Simulation summary

DFT-PBEsol predicts that orthorhombic K₂Se₃ in Cmc2₁ has an E_form of -0.80 eV atom⁻¹. DFT-r2SCAN predicts that monoclinic Th₃Hf(CN₂)₂N₄ in C2 has a density ρ of 8.61 g cm⁻³ and a cohesive energy of 6.90 eV atom⁻¹.